1. ZnSc8Hf6N15 [C2/m], (133) surface: r²SCAN electron work function 2.06 eV
2. cubic PtBe2Al (1 0 0) [Fm-3m]: r²SCAN electron work function 4.17 eV
3. hexagonal BaHg5 (11-20) [P6/mmm]: r²SCAN electron work function 3.46 eV
4. BaCu2 [P6/mmm], (0001) surface: r²SCAN+rVV10 electron work function 2.11 eV
5. NdHf3S6 [I41/amd], (001) surface: r²SCAN electron work function 4.11 eV
6. orthorhombic MoTcB4 (1 0 1) [Pmmn]: r²SCAN electron work function 4.35 eV
7. AlB2-type LuB2 [P6/mmm], (11-21) surface: r²SCAN electron work function 3.07 eV
8. tetragonal TaNi2B2 (1 0 3) [I4/mmm], no spin: PBEsol electron work function 4.71 eV
9. tetragonal InPb2Bi (1 1 2) [I4/mmm]: r²SCAN electron work function 3.93 eV
10. Re2C [P63/mmc], (20-21) surface: r²SCAN+rVV10 electron work function 4.90 eV
11. orthorhombic Pd5Au2O8 (1 0 0) [Immm]: r²SCAN electron work function 5.63 eV
12. hexagonal Nb4CAs3 (10-12) [P63/mmc]: r²SCAN electron work function 3.83 eV
13. tetragonal ThPtSi3 (1 0 0) [I4mm]: r²SCAN electron work function 3.94 eV
14. LiSc3S4 [R-3m], (0001) surface: r²SCAN+rVV10 electron work function 2.46 eV
15. tetragonal TlSb2O6 (0 0 1) [P42/mnm]: r²SCAN electron work function 5.65 eV
16. Fe4CoGa2 [R-3m], (0001) surface: r²SCAN electron work function 4.42 eV